Simulation summary

With HSE06 ΔSCF on r2SCAN+rVV10 geometries, we obtain for a C atom (in C2H4O2; bonded to 3 H and C) of reacted acetic acid (inserted into a surface Si-Si bond) on Si(100)-(2×1), with one NH2 and one H on each dimer, and every NH2 on the same side of the row (coverage 0.85 per nm²) (remark: not checked against measurements; other products may be lower) a core-level C 1s binding-energy shift (relative to C bonded to 3 H and C in gaseous AcOH) of -2.28 eV.